{"compound": "bixbyite In2O3", "space_group": "Ia-3", "system": "Pt on In's site, S6-symmetric In site, charge +1, no free-carrier scattering, 1e20 defects/cm³, 300 K, relaxation-time approximation", "method": "HSE06 (partly with r2SCAN force constants) + T-matrix and Boltzmann transport", "remark": "the same calculation in r2SCAN missed its lab check on dopants that give free carriers; the defect's scattering is probably a little low", "frequency below which phonons carry 50% of the heat [THz]": 1.5, "phonon mean free path (MFP) at which cumulative κ reaches 50% of the total [nm]": 120}
{"compound": "Ga2O3 in the amorphous state", "system": "reaction Ga-O + H2O → Ga-OH + H-O of one molecule with one Ga-O bond, local geometry of one bond selected for a low transition state: length 1.93 Å, Ga–O–Ga angles involving it 93° and 137°, 4 O nearest neighbours at the attacked Ga, 3 Ga at the leaving O", "method": "r2SCAN+rVV10", "remark": "this method missed its lab check on reaction energies; a learned potential made the glass; other bonds change too; the search is unsure in glasses with a metal; the molecule falls apart with no barrier", "energy change on reaction, starting from the free gas and the gas-free glass (negative when favoured) [eV]": -1.03}
{"compound": "alpha-Al2O3", "space_group": "R-3c", "system": "(V(O) + Mg(Al)) complex, charge 0, spin 1/2, about C1 symmetry, nucleus: Mg with 5 O at 1.94 to 2.08 Å, part of the defect, 3.28 Å from the atom with the most spin", "method": "DD-PBE0 on HSE06 geometries", "remark": "the isotropic part lacks core polarization", "A_iso(²⁵Mg) [MHz]": -21.3, "anisotropic ²⁵Mg hyperfine coupling constant b (A∥ = a + 2b) [MHz]": -2.17}
{"compound": "MoO2Br2 + Al(CH3)2Cl → MoO2BrCl + Al(CH3)2Br (gas-phase ligand exchange)", "method": "collision-limit rate theory on CCSD(T)//ωB97X-D3(BJ)", "remark": "not checked against measurements; no saddle was found, and the real rate may be far lower", "log10 of the upper-bound bimolecular rate constant in cm³/(molecule·s) at 100 °C (high-pressure limit)": -10.5, "log10 of the upper-bound bimolecular rate constant in cm³/(molecule·s) at 200 °C (high-pressure limit)": -10.2, "log10 of the upper-bound bimolecular rate constant in cm³/(molecule·s) at 300 °C (high-pressure limit)": -10.1, "log10 of the upper-bound bimolecular rate constant in cm³/(molecule·s) at 400 °C (high-pressure limit)": -9.9}